Calculated properties

IO6Sb4 (C2/m); r²SCAN+rVV10; energy cost of exfoliation per unit area (ΔE_exf) 29.7 meV Å⁻²; energy per atom required to isolate a layer from the bulk 66 meV atom⁻¹; monolayer WF 5.49 eV; monolayer thickness excluding van der Waals radii 6.25 Å; interlayer spacing in the crystal 8.25 Å